First-principles data

4H-SiC in P63mc, Nb on C's site, 4H polytype, quasi-cubic (k) C site, charge +2, 1 unpaired electron, Nb relaxed off the site
functional: DFT (PBEsol)
remark: from a small supercell, whose images affect the defect strongly
distance from Nb to Si (the 4th nearest Si among the neighbors of Nb and of its starting site): 2.67 Å
stretching force constant between Nb and Si (the 4th nearest Si among the neighbors of Nb and of its starting site): 4.6 eV/Å²

diamond cubic silicon in Fd-3m, point defect Nb_Si, charge +1, Nb relaxed off the site
functional: DFT (PBEsol)
remark: from a small supercell, whose images affect the defect strongly
distance from Nb to Si (the 3 nearest Si among the neighbors of Nb and of its starting site): 2.45 Å
stretching force constant between Nb and Si (the 3 nearest Si among the neighbors of Nb and of its starting site): 9.8 eV/Å²
distance from Nb to Si (the 4th nearest Si among the neighbors of Nb and of its starting site): 2.76 Å
stretching force constant between Nb and Si (the 4th nearest Si among the neighbors of Nb and of its starting site): 2.6 eV/Å²
distance from Nb to Si (the 5th to 7th nearest Si among the neighbors of Nb and of its starting site): 3.05 Å
stretching force constant between Nb and Si (the 5th to 7th nearest Si among the neighbors of Nb and of its starting site): 0.8 eV/Å²